Calculated properties

We ran ωB97M-V//ωB97X-D3(BJ) on the homogeneous gas reaction in which Rh(CH2CHCH2)(CO) oxidatively adds SiH2Cl2 to afford Rh(CH2CHCH2)(SiH2Cl)Cl(CO) (remark: this method missed its lab check on activation energies; part of the path wasn't followed, so the barrier may be higher; a lower saddle may exist) and found that its activation enthalpy at 298 K (from separated reactants, singlet path) is -57.2 kJ/mol.
We ran PW6B95-D3(BJ)//ωB97X-D3(BJ) on the homogeneous gas reaction in which RhH(CO)3 oxidatively adds H2S to afford RhH2(SH)(CO)3 (remark: the same calculation in ωB97M-V missed its lab check on activation energies) and found that its activation enthalpy at 298 K (from separated reactants, singlet path) is 42.7 kJ/mol.
When the gas-phase protolysis RuCp2 + PH3 → Ru(PH2)Cp + CpH is calculated with r2SCAN-D4//ωB97X-D3(BJ) (remark: the same calculation in ωB97M-V missed its lab check on activation energies; the saddle lies below the separated products), the activation enthalpy at 298 K (from separated reactants, singlet path) is 149.7 kJ/mol.
When the protonolysis reaction SnCl4 + CH3CH(CH3)OH → Sn(CH3CH(CH3)O)Cl3 + HCl in the gas phase is calculated with PW6B95-D3(BJ)//ωB97X-D3(BJ) (remark: the same calculation in ωB97M-V missed its lab check on activation energies; the saddle lies below the separated products), the activation enthalpy at 298 K (from separated reactants, singlet path) is 41.1 kJ/mol.
When gas-phase ligand exchange between RuCl4 and SiH2Cl2 to form RuHCl3 and SiHCl3 is calculated with CCSD(T)//ωB97X-D3(BJ) (remark: not checked against measurements; a ground state's spin is unsure; its basis overbinds saddles with such heavy atoms, so the barrier is probably too low), the activation enthalpy at 298 K (from separated reactants, singlet path) is 54.9 kJ/mol.
We ran PBE0-D3(BJ)//ωB97X-D3(BJ) on gas-phase ligand exchange between SiH3N(CH3)2 and SnCl4 to form SiH2ClN(CH3)2 and SnHCl3 (remark: not checked against measurements) and found that its activation enthalpy at 298 K (from separated reactants, singlet path) is 71.8 kJ/mol.
We ran PW6B95-D3(BJ)//ωB97X-D3(BJ) on the gas-phase ligand exchange GeH2Cl2 + BH3 → GeH3Cl + BH2Cl (remark: not checked against measurements) and found that its activation enthalpy at 298 K (from separated reactants, singlet path) is 22.1 kJ/mol.
When the protonolysis reaction PtCl2(CO)2(g) + H2O2(g) → Pt(OOH)Cl(CO)2(g) + HCl(g) is calculated with CCSD(T)//ωB97X-D3(BJ) (remark: the same calculation in ωB97M-V missed its lab check on activation energies; its basis overbinds saddles with such heavy atoms, so the barrier is probably too low), the activation enthalpy at 298 K (from separated reactants, singlet path) is 65.2 kJ/mol.
When gas-phase ligand exchange between SnH3Cl and AlH3 to form SnH4 and AlH2Cl is calculated with PBE0-D3(BJ)//ωB97X-D3(BJ) (remark: not checked against measurements), the activation enthalpy at 298 K (from separated reactants, singlet path) is -50.8 kJ/mol.
We ran PW6B95-D3(BJ)//ωB97X-D3(BJ) on the protonolysis reaction SiH(CH3)(OCH3)2(g) + CH3OH(g) → SiH(OCH3)3(g) + CH4(g) (remark: the same calculation in ωB97M-V missed its lab check on activation energies) and found that its activation enthalpy at 298 K (from separated reactants, singlet path) is 148.0 kJ/mol.
When the insertion channel of the gas-phase GeH2 + TiBr4 reaction leading to Ti(GeH2Br)Br3 is calculated with ωB97M-V//ωB97X-D3(BJ) (remark: this method missed its lab check on activation energies), the activation enthalpy at 298 K (from separated reactants, singlet path) is -25.0 kJ/mol.
We ran ωB97M-V//ωB97X-D3(BJ) on the bimolecular gas-phase abstraction step CF3 + Ga(CH3)3 → CHF3 + Ga(CH2)(CH3)2 (remark: this method missed its lab check on activation energies) and found that its activation enthalpy at 298 K (from separated reactants, doublet path) is 28.5 kJ/mol.